According to linear response in r2SCAN, fcc NbH₂ has a λe-ph of 0.45.